When vacancy-assisted Cd migration in NbC (No. 225) (on C's site, paired with a vacancy of C, rich limits set by the pure elements or spontaneous vacancies, ignoring other compounds) is calculated with optB86b-vdW on r2SCAN geometries (remark: the same calculation in r2SCAN missed its lab check; diffusion in real samples may be far faster), the E_a for diffusion, equilibrium c_v, Nb-rich is 2.98 eV and the E_a for diffusion, equilibrium c_v, C-rich is 3.11 eV.
When In migration by the vacancy mechanism in V2N (P-31m) (on V's site, paired with a vacancy of V, rich limits set by the pure elements or spontaneous vacancies, ignoring other compounds) is calculated with optB86b-vdW on r2SCAN geometries (remark: the same calculation in r2SCAN missed its lab check; diffusion in real samples may be far faster), the E_a for diffusion, equilibrium c_v, V-rich is 5.10 eV and the E_a for diffusion, equilibrium c_v, N-rich is 3.45 eV.